At the HSE06 on r²SCAN geometries level, an In atom (bonded to 5 O; 3.86 Å from the defect) at an O vacancy with one H 2.7 Å away (charge -1; as H on metal; the missing O was bonded to 4 Zn; the metals nearest to the vacant site are Zn at 1.6 Å, Zn at 1.7 Å, Zn at 1.7 Å, Zn at 2.8 Å and Zn at 3.1 Å) in amorphous In-Zn mixed oxide with a molar In-to-Zn ratio of 1:5 (remark: such values missed their lab check, which had only other elements; a learned potential made the glass; metals trap two of the electrons, and in HSE06 such forms are almost never as stable as charge +1) shows a quadrupole coupling constant C_Q of ¹¹⁵In of 181 MHz.
According to HSE06 on r²SCAN geometries, the recoil ejection of HfCl2 from the surface of rearranged form of bare monoclinic HfO2(001), then modified (added HCl: 5.7 per nm²) (kick along the outward normal to the group HfCl2 as a whole with ligands that it shared with its neighbours, which has 5 Hf-O and 1 Cl-Hf bonds to the surface and whose Hf lies 2.20 Å below the highest atom, 1.06 nm² cell at 0 K) (remark: not checked against measurements; may be of another electronic state than r2SCAN's) has an unrelaxed removal energy of neutral HfCl₂ (all atoms fixed) of 17.42 eV.